Simulation summary

When the band of the bend of CH bonded to two C (mixed with the C-C stretch of CH bonded to two C; the highest in wavenumber of 7 such; one mode per cell) at the reacting site after the step O-H* + Hf(MeCp)2Me(OMe) → O-Hf(MeCp)2(OMe)* + CH4 on hydroxylated α-Al2O3(0001) surface with 15.3 bridging OH groups per nm² (1.4 nm² cell) is calculated with r2SCAN+rVV10 (remark: not checked against measurements; the product may have lower forms), the out-of-plane IR intensity per cell is 3.5 km/mol.
When the band of the rock of SiH2 bonded to I and O (mixed with the skeletal bend at SiH2 bonded to I and O; twist of SiH2 bonded to I and O; one mode per cell) at the reacting site after the step O-H* + SiH2I2 → O-SiH2I* + HI on a-SiO2 with 4.1 surface OH sites per nm² (1.5 nm² cell) is calculated with r2SCAN+rVV10 (remark: not checked against measurements; one small patch, and a learned potential made the glass; the product may have lower forms), the out-of-plane IR intensity per cell is 3.7 km/mol.
When the band of the rock of CH3 bonded to Si (mixed with the antisymmetric Si-C stretch of CH3 bonded to Si; the 2nd highest in wavenumber of 3 such; 2 modes per cell) at the reacting site after the step N-H* + SiMe3Cl → N-SiMe3* + HCl on β-Si3N4(0001) with NH2 and NH coverages of 6.0 and 6.0 nm⁻² (1.5 nm² cell) is calculated with r2SCAN+rVV10 (remark: not checked against measurements; the product may have lower forms), the out-of-plane IR intensity per cell is 3.4 km/mol.
When the band of the bend of SiH bonded to two Cl and Ge (the lower in wavenumber of 2 such; one mode per cell) at the reacting site after the step SiH2Cl2(g) → SiHCl2* + H* (at neighbouring atoms of two dimers in one row (bare Ge and bare Ge)) on clean Si(001)-(2×1) surface (2.4 nm² cell) is calculated with rev-vdW-DF2 (remark: not checked against measurements; the product may have lower forms), the out-of-plane IR intensity per cell is 59 km/mol.
We ran r2SCAN+rVV10 on the band of the skeletal bend at CH bonded to two C (mixed with the skeletal bend at CH bonded to two C and Cu; skeletal bend at C bonded to two C and N; the 5th highest in wavenumber of 5 such; one mode per cell) at the reacting site after the step aniline → NHPh* + H* (aniline dissociates at a bond to H) on clean Cu(111) surface (0.9 nm² cell) (remark: not checked against measurements; the product may have lower forms) and found that its out-of-plane IR intensity per cell is 0.1 km/mol.
When the band of the antisymmetric C-H stretch of CH3 bonded to O (6 modes per cell) at the reacting site after the step O-H* + Hf(OMe)4 → O-Hf(OMe)3* + MeOH on hydroxylated monoclinic HfO2(-111), with 2.3 terminal OH and 2.3 bridging OH per nm² (1.3 nm² cell) is calculated with DFT (PBEsol) (remark: not checked against measurements; the product may have lower forms), the out-of-plane IR intensity per cell is 13 km/mol.
When the band of the rock of CH3 bonded to N (the 4th highest in wavenumber of 4 such; one mode per cell) at the reacting site after the step SiMe3(NMe2) → SiMe3* + NMe2* on bare AlN(10-10) (0.9 nm² cell) is calculated with r2SCAN+rVV10 (remark: not checked against measurements; the product may have lower forms), the out-of-plane IR intensity per cell is 0.0 km/mol.